Calculated properties

* FePt2Ni2 (R3m): EAM (force field) lowest zone-center optical phonon frequency (negative if imaginary) 44.75 cm^-1
* Mg<sub>3</sub>Gd<sub>2</sub>Ni<sub>2</sub> (Cmmm), (1 1 0) slab, 11.4 Å film: PBEsol surface energy per unit area 1.14 J/m^2
* Nb<sub>2</sub>Mo<sub>2</sub>O<sub>11</sub> (R-3m), 2D sheet, 2 layers: mTASK m<sub>e</sub>* 0.57 m₀
* rock-salt TaC (Fm-3m), Sc substituting for Ta, 1 in 27: r2SCAN N(E) within ~0.4 eV of E<sub>F</sub> 0.278 states/eV per atom
* Ni2HfGe2 (P4/nmm), (100) surface, 5.6 Å film: LDA (remark: doubtful: it includes the strain energy of another functional's geometry) surface energy per unit area 1.92 J/m^2
* MoIr (Pmma): r2SCAN formation enthalpy -0.33 eV atom⁻¹
* NiAs-type cobalt monoantimonide, (11-20) slab, 5.7 Å film: HISS calculated E<sub>gap</sub> 0.00 eV
* β-Ga2Se3 (Cc): PBEsol formation enthalpy -0.56 eV atom⁻¹; vs experiment: Ga2Se3 (phase not stated): formation enthalpy = -406 kJ/mol (298 K, emf cell)
* Sc<sub>6</sub>NiGa<sub>2</sub> (P-62m), neutral Ni antisite on the Sc site (13-fold site), 27-atom cell: PBEsol (remark: doubtful) total spin magnetic moment of the cell 2.401 μ_B
* MgCu<sub>6</sub>Al (P-6m2), neutral Cu vacancy (site 1 of 2), 24-atom cell: rev-vdW-DF2 N(E) within ~0.4 eV of E<sub>F</sub> 0.273 states/eV per atom
* TaNb3Ti2C6 (C2/m), (100) surface, 9.3 Å film: PBEsol surface energy per unit area 3.53 J/m^2
* AgInGa<sub>5</sub> (P4/mmm), Ag-site Mg, 1 in 8: PBEsol (remark: doubtful) substitution energy -0.36 eV
* ZrNiIr (Imma): r²SCAN+rVV10 (remark: doubtful: it includes the strain energy of another functional's geometry) energy of mixing ΔE<sub>mix</sub> (reference states: ZrNi<sub>2</sub> and ZrIr<sub>2</sub>, both in space group Fd-3m) -105.4 meV per atom
* Sc4InN5 (R-3m), neutral Sc vacancy (site 1 of 2), 30-atom cell, from the pure elements: r2SCAN formation energy E<sub>f</sub> 10.25 eV
* Y<sub>2</sub>SnN (P6<sub>3</sub>/mmc), (11-20) slab, 8.7 Å film: r²SCAN+SOC E<sub>vac</sub> − E<sub>F</sub> 2.98 eV
* Ta<sub>2</sub>Sn<sub>3</sub>Se<sub>10</sub> (P-1), neutral Ta vacancy, 30-atom cell, from the pure elements: HSE06+D3(BJ) (remark: doubtful: it includes the strain energy of another functional's geometry) formation energy E<sub>f</sub> 4.29 eV
* MnSn<sub>4</sub>Te<sub>5</sub> (I4): r²SCAN+rVV10 (remark: not the ground state) magnetic moment per atom 0.50 μB per atom
* Hf3ZrCo4Zn2 (C2): PET-OMat-S (machine-learned potential) V/N 15.6 Å^3/atom
* Mg<sub>2</sub>MnSe<sub>3</sub> (Cm): PBEsol+DMFT (remark: not the ground state) largest lasting magnetic moment of any d shell in the paramagnetic regime 4.828 μ_B, max. instantaneous d moment 4.845 μ_B
* silver hexafluorotitanate (P-31m), Ag-site Mn, 1 in 6: r2SCAN total spin magnetic moment of the cell 4.01 μ_B, largest local magnetic moment (spin contribution) 4.618 μ_B
* In<sub>6</sub>P<sub>5</sub>As (Pm), P-site Te (site 2 of 5), 1 in 10: HSE06 calculated widest DOS gap near the Fermi level E<sub>F</sub> 0.880 eV, calculated E<sub>LUMO</sub> − E<sub>HOMO</sub> 0.000 eV
* YAgW<sub>2</sub>O<sub>8</sub> (C2/m): PBE0 calculated widest DOS gap near the Fermi level E<sub>F</sub> 5.428 eV, calculated E<sub>LUMO</sub> − E<sub>HOMO</sub> 5.428 eV
* chalcopyrite silver indium telluride, In-site Hf, 1 in 8: r2SCAN unit cell dimension a 6.514 angstrom, unit cell dimension c 12.89 angstrom, mean dopant–neighbour distance over the 4 closest atoms 2.767 angstrom, ΔV/V (per-atom volumes) 0.263 %
* EuPtGe3 (I4mm): PBEsol calculated E<sub>gap</sub> 0.00 eV